First-principles data

- (001) WTiO4 surface (P21/c, no. 14), 7.5 Å slab: PBE average DOS within approximately ±0.2 eV of the Fermi level 0.424 states/eV per atom
- (10-10) AuCuSb2 surface (P-3m1, no. 164), 14.8 Å slab: PBEsol+D3 (remark: doubtful) average DOS within approximately ±0.2 eV of the Fermi level 0.325 states/eV per atom